Calculated properties

* transition structure for formation of Ti(CH3)2Br2 and Al(CH3)2Br via gas-phase ligand exchange of Ti(CH3)Br3 with Al(CH3)3, 2-step reaction in the singlet state, step 2: ωB97X-D3(BJ) Ti–Br distance (bond broken in the reaction) 2.83 Å, Mayer bond order of the Ti–Br bond broken in the reaction 0.36, Al–C distance (bond broken in the reaction) 2.48 Å, Mayer bond order of the Al–C bond broken in the reaction 0.23, Ti–C separation for the bond created by the reaction 2.13 Å, Ti-C MBO (bond formed on reaction) 0.98